Simulation summary

Sc substituting for Al at the Al3Sc(111)/N-terminated TiN(111) coincidence interface, Γ = 1/0.87 nm⁻² (antisite atoms), 1:4 surface-cell registry, azimuthal rotation 0°, TiN strained -3.4% and -3.4%; r2SCAN (remark: not checked against measurements; an idealized interface, with no sites tried inside the TiN; the conductor would break within itself first); free-surface segregation energy from a substitutional site in bulk Al3Sc (negative if bound) (antisite atom on the TiN fracture surface): -4.97 eV
Cl substituting for Al at the Al3Sc(111)/N-terminated WC-type TaN(0001) coincidence interface, A = 0.87 nm² per solute, coincidence lattice of 1:4 surface meshes, azimuthal rotation 0°, TaN strained by -1.6% and -1.6%; r2SCAN (remark: not checked against measurements; an idealized interface, with no sites tried inside the TaN; the fracture surfaces are metastable; the conductor would break within itself first); surface segregation energy from a substitutional site in bulk Al3Sc to the TaN fracture surface (negative if favorable): -3.83 eV